## cubic YSc7 in Fm-3m, cubic, O_{i}[0] center, 32-site supercell
OFR2 results
N(E) within ~0.4 eV of EF: 1.739 states/eV per atom

## hexagonal YCo3Ga2 in P6/mmm, hexagonal, La_{Y} center (6-fold site), 1-in-6 replacement
SCAN+rVV10 results
N(E) within ~0.4 eV of EF: 0.641 states/eV per atom
spin polarisation in the vicinity of the Fermi level: -33.42 %
net magnetic moment of the simulation cell (spin only): 20.09 μB
largest atomic spin magnetic moment: 1.708 μB

## cubic UAuCu4 in F-43m, cubic, Zn_{Cu} center, 6.25% Zn-doped
GGA-PBEsol results
remark: not the ground state
N(E) within ~0.4 eV of EF: 1.362 states/eV per atom
spin polarisation in the vicinity of the Fermi level: 73.94 %
net magnetic moment of the simulation cell (spin only): 5.657 μB
largest atomic spin magnetic moment: 1.482 μB

## orthorhombic Sc7Co2Se2 in Imm2, orthorhombic, vanadium substituting for Sc (next to 3 Se), 1-in-21 replacement
N12 results
N(E) within ~0.4 eV of EF: 0.889 states/eV per atom
spin polarisation in the vicinity of the Fermi level: -2.71 %
net magnetic moment of the simulation cell (spin only): 0.749 μB
largest atomic spin magnetic moment: 1.493 μB